With r²SCAN on HSE06 geometries, we obtain for the hydrogen-vacancy pair (H_i–V_O) in baddeleyite-type hafnia (charge -2, spin 1/2, on the O site with 4 Hf at a mean 2.20 Å, about C1 symmetry, nucleus: Hf with 6 O at 2.09 to 2.27 Å, with the most spin) (remark: hardly checked against measurements for such a metal; the orbital term is left out, and may be large; the isotropic part lacks core polarization) an isotropic component of the ¹⁷⁷Hf hyperfine tensor of -22.2 MHz and a dipolar ¹⁷⁷Hf hyperfine coupling constant T (A∥ = a_iso + 2T) of -4.62 MHz.